Calculated properties

crystal, space group, theory, magnetic moment [μB/atom]
PdNb₂Se₆, C2/m, r²SCAN+rVV10, 0.00